Simulation summary

HfO2 (Pca21), Y on Hf's site next to interstitial H, charge +1, spin 1/2, about C1 symmetry | DD-PBE0 on HSE06 geometries (remark: the electron may be partly the host's own) | total hydrogen spin population: 0.00 electrons | total hafnium spin population: -0.03 electrons | total oxygen spin population: 1.04 electrons | total yttrium spin population: 0.00 electrons